DFT results

compound  space group  method  remark  highest magnetic moment on any atom [μB]  saturation magnetisation μ_0M_s [T]  E(lowest non-FM order) − E(FM) [meV per magnetic atom]
orthorhombic aluminum vanadium oxide Al2VO5  Cmcm  r2SCAN+rVV10  the magnetic order is undecided  0.77  0.15  0.0
α-MnMoO4  C2/m  r2SCAN+U+rVV10  -  4.15  0.00  -5